Simulation summary

1. amorphous oxide with a metal composition of In:Ga:Zn = 2:1:1, O atom (bonded to 2 In and 1 Ga; 3.47 Å from the defect) at an O vacancy with one H 2.1 Å away (charge -1; as H on metal; the missing O was bonded to 2 In and 1 Ga; the metals nearest to the vacant site are Ga at 1.5 Å, In at 1.7 Å, In at 2.3 Å, Ga at 3.8 Å and In at 3.9 Å): DFT (r2SCAN) (remark: such values missed their lab check; a learned potential made the glass; metals trap two of the electrons, and in HSE06 such forms are almost never as stable as charge +1) ¹⁷O NMR quadrupolar coupling parameter C_Q 5.34 MHz, asymmetry parameter of the nuclear quadrupole interaction 0.52
2. Ga$_2$O$_3$ with an amorphous structure, O atom (neighbours Ga at 1.83 Å (which has 4 O), Ga at 1.92 Å (4 O), Ga at 1.98 Å (5 O); 1.82 Å from the defect) at an O vacancy (charge +2; the missing O was bonded to 3 Ga; nearest metals Ga at 2.0 Å, Ga at 2.2 Å, Ga at 2.6 Å, Ga at 3.1 Å and Ga at 3.4 Å): HSE06 on r2SCAN geometries (remark: such values missed their lab check; a learned potential made the glass) ¹⁷O NMR quadrupolar coupling parameter C_Q 6.66 MHz, asymmetry parameter of the nuclear quadrupole interaction 0.14
3. amorphous oxide with a metal composition of In:Ga:Zn = 3:1:1, O atom (bonded to 2 In and 1 Ga at 1.85 to 2.12 Å), defect-free, melt-quenched sample 6: DFT (r2SCAN) (remark: such values missed their lab check; a learned potential made the glass) ¹⁷O NMR quadrupolar coupling parameter C_Q 5.18 MHz, asymmetry parameter of the nuclear quadrupole interaction 0.57
4. amorphous oxide with a metal composition of In:Ga:Zn = 2:1:3, O atom (of a hydroxyl; neighbours Zn at 1.94 Å (which has 5 O), Zn at 1.97 Å (5 O); H at 0.966 Å; 0.97 Å from the defect) at interstitial H (charge -1; as a hydroxyl; nearest metals Zn at 2.3 Å, Zn at 2.4 Å, Ga at 2.7 Å, Zn at 2.9 Å and Ga at 3.0 Å): HSE06 on r2SCAN geometries (remark: such values missed their lab check; a learned potential made the glass; it may ionize in a larger cell; metals trap two of the electrons, and in HSE06 such forms are almost never as stable as charge +1) ¹⁷O NMR quadrupolar coupling parameter C_Q -7.58 MHz, asymmetry parameter of the nuclear quadrupole interaction 0.63
5. amorphous oxide with a metal composition of In:Ga:Zn = 4:1:1, O atom (bonded to 2 In and 1 Ga; 2.73 Å from the defect) at an O vacancy (charge +2; the missing O was bonded to 4 In; nearest metals In at 2.0 Å, In at 2.3 Å, In at 2.5 Å, In at 2.6 Å and In at 3.1 Å): LAK on r2SCAN geometries (remark: such values missed their lab check; a learned potential made the glass; includes a lasting rearrangement of the glass) ¹⁷O NMR quadrupolar coupling parameter C_Q 2.71 MHz
6. amorphous Ga-Zn oxide (Ga:Zn = 1:5), O atom (bonded to 4 Zn at 1.84 to 2.09 Å), defect-free, quenched sample 5: HSE06 on r2SCAN geometries (remark: such values missed their lab check; a learned potential made the glass) ¹⁷O NMR quadrupolar coupling parameter C_Q 0.97 MHz
7. amorphous In-Ga-Zn oxide (In:Ga:Zn = 2:1:2), O atom (bonded to 1 In and 3 Zn; 2.99 Å from the defect) at an O vacancy with one H 2.9 Å away (charge -1; as H on metal; the missing O was bonded to 2 Ga and 1 Zn; the metals nearest to the vacant site are In at 2.1 Å, In at 2.1 Å, Zn at 2.2 Å, Zn at 3.3 Å and Ga at 3.4 Å): HSE06 on r2SCAN geometries (remark: such values missed their lab check; a learned potential made the glass; it may ionize in a larger cell; metals trap two of the electrons, and in HSE06 such forms are almost never as stable as charge +1; includes a lasting rearrangement of the glass) ¹⁷O NMR quadrupolar coupling parameter C_Q -1.46 MHz
8. amorphous oxide with a metal composition of In:Ga:Zn = 1:2:1, O atom (bonded to 1 In, 2 Ga and 1 Zn at 1.86 to 2.35 Å), defect-free, melt-quenched sample 8: HSE06 on r2SCAN geometries (remark: such values missed their lab check; a learned potential made the glass) ¹⁷O NMR quadrupolar coupling parameter C_Q 2.03 MHz
9. a-GaZnO (Ga:Zn = 5:1), O atom (bonded to 1 Ga and 3 Zn; 3.79 Å from the defect) at an O vacancy with one H 3.9 Å away (charge -1; as H on metal; the missing O was bonded to 2 Ga and 2 Zn; the metals nearest to the vacant site are Ga at 1.4 Å, Ga at 1.7 Å, Ga at 2.1 Å, Ga at 3.0 Å and Ga at 3.6 Å): LAK on r2SCAN geometries (remark: such values missed their lab check; a learned potential made the glass; metals trap two of the electrons) ¹⁷O NMR quadrupolar coupling parameter C_Q -2.72 MHz
10. amorphous Ga-Zn oxide (Ga:Zn = 2:1), O atom (bonded to 2 Ga and 1 Zn at 1.82 to 1.95 Å), defect-free, quenched sample 4: HSE06 on r2SCAN geometries (remark: such values missed their lab check; a learned potential made the glass) ¹⁷O NMR quadrupolar coupling parameter C_Q 5.83 MHz
11. a-InGaO (In:Ga = 2:1), O atom (bonded to 1 In and 2 Ga; 3.90 Å from the defect) at interstitial H (charge +1; as a hydroxyl; nearest metals In at 2.6 Å, In at 2.8 Å, In at 2.8 Å, Ga at 3.3 Å and In at 3.6 Å): LAK on r2SCAN geometries (remark: such values missed their lab check; a learned potential made the glass) ¹⁷O NMR quadrupolar coupling parameter C_Q 2.23 MHz
12. amorphous oxide with a metal composition of In:Ga:Zn = 4:2:3, O atom (bonded to 1 In and 2 Zn; 2.76 Å from the defect) at an O vacancy with one H 2.8 Å away (charge -1; as H on metal; the missing O was bonded to 3 In; the metals nearest to the vacant site are In at 1.9 Å, In at 2.0 Å, In at 2.5 Å, In at 3.1 Å and In at 3.2 Å): LAK on r2SCAN geometries (remark: such values missed their lab check; a learned potential made the glass; metals trap two of the electrons, and in HSE06 such forms are almost never as stable as charge +1) ¹⁷O NMR quadrupolar coupling parameter C_Q 5.34 MHz
13. amorphous Ga-Zn oxide (Ga:Zn = 1:1), O atom (bonded to 2 Ga and 2 Zn; 3.16 Å from the defect) at interstitial H (charge -1; as a hydroxyl; nearest metals Ga at 2.5 Å, Zn at 2.6 Å, Zn at 2.7 Å, Ga at 2.7 Å and Ga at 3.6 Å): LAK on r2SCAN geometries (remark: such values missed their lab check; a learned potential made the glass; metals trap two of the electrons; includes a lasting rearrangement of the glass; the sign means little, as η is near 1) ¹⁷O NMR quadrupolar coupling parameter C_Q -1.79 MHz
14. amorphous In-Ga-Zn oxide (In:Ga:Zn = 10:1:1), O atom (bonded to 4 In; 3.66 Å from the defect) at an O vacancy (charge +2; the missing O was bonded to 4 In; nearest metals In at 2.3 Å, In at 2.5 Å, In at 2.5 Å, In at 3.1 Å and In at 3.6 Å): HSE06 on r2SCAN geometries (remark: such values missed their lab check; a learned potential made the glass) ¹⁷O NMR quadrupolar coupling parameter C_Q -1.57 MHz
15. amorphous oxide with a metal composition of In:Ga:Zn = 1:4:1, O atom (bonded to 3 Ga; 3.26 Å from the defect) at an O vacancy (charge 0; the missing O was bonded to 1 In, 1 Ga and 1 Zn; nearest metals Ga at 1.5 Å, In at 1.8 Å, Zn at 2.5 Å, Ga at 3.3 Å and Ga at 3.5 Å): LAK on r2SCAN geometries (remark: such values missed their lab check; a learned potential made the glass) ¹⁷O NMR quadrupolar coupling parameter C_Q 3.91 MHz
16. a-InZnO (In:Zn = 2:1), O atom (bonded to 3 In and 1 Zn; 3.90 Å from the defect) at an O vacancy holding two H (charge 0; as two H on metals; the missing O was bonded to 4 In; nearest metals In at 1.9 Å, In at 2.1 Å, In at 2.4 Å, In at 2.6 Å and In at 3.4 Å): LAK on r2SCAN geometries (remark: such values missed their lab check; a learned potential made the glass) ¹⁷O NMR quadrupolar coupling parameter C_Q 3.27 MHz
17. a-InGaO (In:Ga = 1:1), O atom (bonded to 3 In; 3.95 Å from the defect) at an O vacancy holding one H (charge -1; as H on metal; the missing O was bonded to 4 In; nearest metals In at 2.0 Å, In at 2.1 Å, In at 2.3 Å, In at 2.4 Å and In at 3.8 Å): DFT (r2SCAN) (remark: such values missed their lab check; a learned potential made the glass; it may ionize in a larger cell; metals trap two of the electrons, and in HSE06 such forms are almost never as stable as charge +1) ¹⁷O NMR quadrupolar coupling parameter C_Q 5.03 MHz, asymmetry parameter of the nuclear quadrupole interaction 0.73
18. InGaZnO$_4$ in a low-density amorphous state at 5.24 g/cm³, O atom (bonded to 3 Ga; 3.04 Å from the defect) at an O vacancy with one H 3.9 Å away (charge -1; as H on metal; the missing O was bonded to 2 In and 1 Ga; the metals nearest to the vacant site are In at 1.6 Å, In at 2.0 Å, In at 2.9 Å, In at 3.5 Å and Ga at 3.5 Å): HSE06 on r2SCAN geometries (remark: such values missed their lab check; a learned potential made the glass; metals trap two of the electrons, and in HSE06 such forms are almost never as stable as charge +1) ¹⁷O NMR quadrupolar coupling parameter C_Q 5.89 MHz
19. a-InZnO (In:Zn = 1:2), O atom (bonded to 1 In and 3 Zn; to 2 In and 2 Zn without the defect; 3.62 Å from the defect) at interstitial H (charge -1; as a hydroxyl; nearest metals In at 2.5 Å, In at 2.6 Å, In at 2.8 Å, In at 2.9 Å and In at 3.3 Å): DFT (r2SCAN) (remark: such values missed their lab check; a learned potential made the glass; metals trap two of the electrons, and in HSE06 such forms are almost never as stable as charge +1; includes a lasting rearrangement of the glass) ¹⁷O NMR quadrupolar coupling parameter C_Q -2.11 MHz, asymmetry parameter of the nuclear quadrupole interaction 0.86
20. amorphous In-Ga-Zn oxide (In:Ga:Zn = 2:3:1), O atom (bonded to 3 In and 1 Zn; 3.00 Å from the defect) at interstitial H (charge +1; as a hydroxyl; nearest metals Ga at 2.6 Å, Zn at 2.6 Å, In at 2.7 Å, In at 2.7 Å and In at 2.7 Å): HSE06 on r2SCAN geometries (remark: such values missed their lab check; a learned potential made the glass; the structure isn't a minimum in HSE06; includes a lasting rearrangement of the glass) ¹⁷O NMR quadrupolar coupling parameter C_Q -2.17 MHz
21. a-InGaO (In:Ga = 1:5), O atom (bonded to 1 In and 3 Ga; 3.10 Å from the defect) at an O vacancy (charge +2; the missing O was bonded to 3 Ga; nearest metals Ga at 2.0 Å, Ga at 2.0 Å, Ga at 2.3 Å, Ga at 2.8 Å and Ga at 3.0 Å): LAK on r2SCAN geometries (remark: such values missed their lab check; a learned potential made the glass) ¹⁷O NMR quadrupolar coupling parameter C_Q -2.79 MHz
22. a-InGaO (In:Ga = 1:2), O atom (bonded to 2 In and 1 Ga; 3.44 Å from the defect) at an O vacancy holding one H (charge -1; as H on metal; the missing O was bonded to 2 In and 1 Ga; nearest metals In at 1.9 Å, In at 1.9 Å, Ga at 1.9 Å, In at 3.3 Å and Ga at 3.5 Å): DFT (r2SCAN) (remark: such values missed their lab check; a learned potential made the glass; metals trap two of the electrons, and in HSE06 such forms are almost never as stable as charge +1) ¹⁷O NMR quadrupolar coupling parameter C_Q 5.56 MHz, asymmetry parameter of the nuclear quadrupole interaction 0.18
23. amorphous oxide with a metal composition of In:Ga:Zn = 1:1:4, O atom (bonded to 1 In and 3 Zn; 3.11 Å from the defect) at an O vacancy (charge +2; the missing O was bonded to 1 In and 2 Zn; nearest metals Zn at 1.9 Å, Zn at 2.2 Å, Zn at 2.6 Å, In at 3.0 Å and In at 3.4 Å): HSE06 on r2SCAN geometries (remark: such values missed their lab check; a learned potential made the glass) ¹⁷O NMR quadrupolar coupling parameter C_Q -1.79 MHz
24. amorphous oxide with a metal composition of In:Ga:Zn = 3:2:1, O atom (bonded to 3 In and 1 Ga; 3.18 Å from the defect) at an O vacancy (charge 0; the missing O was bonded to 1 In, 1 Ga and 2 Zn; nearest metals In at 1.7 Å, Zn at 1.9 Å, Zn at 2.2 Å, Ga at 2.6 Å and In at 3.6 Å): LAK on r2SCAN geometries (remark: such values missed their lab check; a learned potential made the glass; includes a lasting rearrangement of the glass) ¹⁷O NMR quadrupolar coupling parameter C_Q 2.89 MHz